DFT results

We ran ωB97M-V//ωB97X-D3(BJ) on the reaction In(CF$_3$)$_2$⁺(g) → In(CF$_3$)⁺(g) + CF$_3$(g) (remark: not checked against measurements) and found that its dissociation energy at 0 K is 1.39 eV.
When the gas-phase dissociation MoO2Et⁻ (rearranged) → MoO2⁻ + C2H5 is calculated with ωB97M-V//ωB97X-D3(BJ) (remark: not checked against measurements), the dissociation energy at 0 K is 3.74 eV.
When the splitting of a free, rearranged MoH$_2$⁺ ion into neutral MoH and a singly charged hydrogen cation is calculated with ωB97M-V//ωB97X-D3(BJ) (remark: not checked against measurements), the dissociation energy at 0 K is 8.90 eV.
We ran ωB97M-V//ωB97X-D3(BJ) on the gas-phase dissociation NbO(OMe)3⁺ → NbO(OMe)2⁺ + OCH3 (remark: not checked against measurements) and found that its dissociation energy at 0 K is 2.19 eV.
We ran ωB97M-V//ωB97X-D3(BJ) on the gas-phase dissociation W(iPr)F5⁺ (in loosely held pieces) → W(iPr)F4 + F⁺ (remark: not checked against measurements; DFT may falsely share the charge between the ion's pieces) and found that its dissociation energy at 0 K is 13.07 eV.
When the gas-phase dissociation Nb(OEt)2⁺ → Nb(OEt)⁺ + OEt is calculated with ωB97M-V//ωB97X-D3(BJ) (remark: not checked against measurements; a structure keeps a stray imaginary mode), the dissociation energy at 0 K is 4.60 eV.
When the gas-phase dissociation Zn(OH)2⁺ → Zn(OH)⁺ + OH is calculated with ωB97M-V//ωB97X-D3(BJ) (remark: not checked against measurements), the dissociation energy at 0 K is 1.95 eV.
We ran ωB97M-V//ωB97X-D3(BJ) on the gas-phase dissociation RhI3⁺ (rearranged) → RhI2⁺ (rearranged) + I (remark: not checked against measurements; unsure, as CCSD(T) disagrees; includes a large, rough spin-orbit shift; a ground state's spin is unsure) and found that its dissociation energy at 0 K is 1.24 eV.
When the gas-phase reaction TaCl$_3$(NH$_2$)⁻ → TaCl$_3$ + NH$_2$⁻ is calculated with ωB97M-V//ωB97X-D3(BJ) (remark: not checked against measurements; spin-contaminated; a ground state's spin is unsure), the dissociation energy at 0 K is 4.78 eV.
We ran ωB97M-V//ωB97X-D3(BJ) on the gas-phase dissociation PhNMe2⁺ → C8H10N⁺ (SMILES [CH2]N(C)c1ccccc1) + H (parent molecule: N,N-dimethylaniline) (remark: not checked against measurements) and found that its dissociation energy at 0 K is 2.27 eV.
When the gas-phase dissociation ZnCl2(CO)⁻ → ZnCl2⁻ + CO is calculated with ωB97M-V//ωB97X-D3(BJ) (remark: not checked against measurements), the dissociation energy at 0 K is 0.38 eV.
When the gas-phase dissociation Al(iBu)⁺ → Al⁺ + iBu is calculated with ωB97M-V//ωB97X-D3(BJ) (remark: not checked against measurements), the dissociation energy at 0 K is 1.38 eV.
When Ru(C$_4$H$_6$)(CO)$_2$⁻(g) → Ru(C$_4$H$_6$)(CO)⁻(g) + CO(g) (ligand: butadiene) is calculated with ωB97M-V//ωB97X-D3(BJ) (remark: not checked against measurements), the dissociation energy at 0 K is 2.10 eV.
When the gas-phase dissociation SnMe3(NCO)⁺ → SnMe2(NCO) + CH3⁺ is calculated with ωB97M-V//ωB97X-D3(BJ) (remark: not checked against measurements), the dissociation energy at 0 K is 3.51 eV.
When the gas-phase dissociation ZrF(NMe2)2⁻ → Zr(NMe2)2⁻ + F is calculated with ωB97M-V//ωB97X-D3(BJ) (remark: not checked against measurements), the dissociation energy at 0 K is 6.84 eV.
We ran ωB97M-V//ωB97X-D3(BJ) on the gas-phase dissociation PhOMe⁻ (in loosely held pieces) → OPh + CH3⁻ (parent molecule: anisole) (remark: not checked against measurements; the ion is at best metastable) and found that its dissociation energy at 0 K is 2.25 eV.
When the gas-phase dissociation TiMeCl3⁻ → TiMeCl2⁻ + Cl is calculated with ωB97M-V//ωB97X-D3(BJ) (remark: not checked against measurements; unsure, as CCSD(T) disagrees), the dissociation energy at 0 K is 4.88 eV.
When the gas-phase dissociation Pt(MeCp)Me⁻ (rearranged) → PtMe⁻ + MeCp is calculated with ωB97M-V//ωB97X-D3(BJ) (remark: not checked against measurements), the dissociation energy at 0 K is 2.58 eV.
When the gas-phase dissociation FeH2(CO)2⁺ (rearranged) → FeH2(CO) + CO⁺ is calculated with ωB97M-V//ωB97X-D3(BJ) (remark: not checked against measurements; a ground state's spin is unsure), the dissociation energy at 0 K is 8.83 eV.
We ran ωB97M-V//ωB97X-D3(BJ) on the gas-phase dissociation Pt(MeCp)Me⁻ (rearranged) → Pt(MeCp)⁻ (rearranged) + CH3 (remark: not checked against measurements) and found that its dissociation energy at 0 K is 2.96 eV.
We ran ωB97M-V//ωB97X-D3(BJ) on TaCl$_5$(OH$_2$)⁻(g) → TaCl$_5$⁻(g) + H$_2$O(g) (remark: not checked against measurements) and found that its dissociation energy at 0 K is 0.59 eV.
When the gas-phase dissociation BFCl⁺ → BCl⁺ + F is calculated with ωB97M-V//ωB97X-D3(BJ) (remark: not checked against measurements), the dissociation energy at 0 K is 7.51 eV.
We ran ωB97M-V//ωB97X-D3(BJ) on the gas-phase dissociation GeH(OMe)⁺ → GeH⁺ + OCH3 (remark: not checked against measurements) and found that its dissociation energy at 0 K is 2.63 eV.
When GeHI⁻ formation by gas-phase elimination of atomic I from GeHI$_2$⁻ is calculated with ωB97M-V//ωB97X-D3(BJ) (remark: not checked against measurements), the dissociation energy at 0 K is 3.05 eV.
We ran ωB97M-V//ωB97X-D3(BJ) on the SnCl$_4$⁻ + H$_2$O dissociation channel of gas-phase SnCl$_4$(OH$_2$)⁻ (a loose complex of fragments) (remark: not checked against measurements) and found that its dissociation energy at 0 K is 0.33 eV.
We ran ωB97M-V//ωB97X-D3(BJ) on the gas-phase dissociation Ru(PhEt)⁺ → Ru + PhEt⁺ (PhEt: ethylbenzene) (remark: not checked against measurements; an atom's spin-orbit lowering may be too small) and found that its dissociation energy at 0 K is 4.55 eV.
When the gas-phase dissociation SnMe2(OMe)⁺ → SnMe2⁺ + OCH3 is calculated with ωB97M-V//ωB97X-D3(BJ) (remark: not checked against measurements), the dissociation energy at 0 K is 3.33 eV.
We ran ωB97M-V//ωB97X-D3(BJ) on the gas-phase dissociation Mo(iPrCp)⁻ → Mo⁻ + iPrCp (remark: not checked against measurements) and found that its dissociation energy at 0 K is 2.64 eV.
When the unimolecular decomposition of the free (CF$_3$)$_2$CHOH cation to H + (CF$_3$)$_2$COH⁺ (parent molecule: hexafluoroisopropanol) is calculated with ωB97M-V//ωB97X-D3(BJ) (remark: not checked against measurements), the dissociation energy at 0 K is 1.39 eV.
We ran ωB97M-V//ωB97X-D3(BJ) on the gas-phase dissociation PhCF3⁺ → Ph + CF3⁺ (parent molecule: trifluoromethylbenzene) (remark: not checked against measurements) and found that its dissociation energy at 0 K is 4.19 eV.
We ran ωB97M-V//ωB97X-D3(BJ) on BBr⁻ formation by gas-phase elimination of atomic I from BBrI⁻ (remark: not checked against measurements) and found that its dissociation energy at 0 K is 3.50 eV.
We ran ωB97M-V//ωB97X-D3(BJ) on the gas-phase dissociation Nb(NtBu)H⁺ → Nb(NtBu)⁺ + H (remark: not checked against measurements) and found that its dissociation energy at 0 K is 2.64 eV.